DFT results

| compound | space group | theory | calculated density [g/cc] | energy above the convex hull of competing phases [meV per atom] | cohesion energy [eV/atom] | lab value |
|---|---|---|---|---|---|---|
| Ga6Cs2Ge3Te14 | P-3m1 | r2SCAN+rVV10 | 5.26 | -42 | 3.18 | density = 5.309 g/cm³ (trigonal, X-ray density) |